DFT results

Task: estimate the DFT (r2SCAN) result for an O atom (bonded to 1 In and 3 Zn; 2.87 Å from the defect) at an O vacancy holding two H (charge 0; as two H on metals; the missing O was bonded to 4 In; nearest metals In at 2.2 Å, In at 2.3 Å, In at 2.4 Å, In at 2.8 Å and Zn at 3.0 Å) in amorphous InGaZnO_x (In/Ga/Zn molar ratio 2/1/3) (remark: such values missed their lab check; a learned potential made the glass).
Answer: electric quadrupole coupling constant C_Q of the O-17 nucleus -2.66 MHz and ηQ 0.81

Task: estimate the rev-vdW-DF2 result for AlI₃ adsorbed on (110)-oriented, Al/Ir-terminated IrAl after prior adsorption of 4.9 I atoms per nm² (simulation cell of 1.02 nm² in the surface plane).
Answer: Bader net charge Q_ads -0.07 e, change in work function due to adsorption 0.54 eV and largest harmonic frequency of the adsorbed species 333 cm⁻¹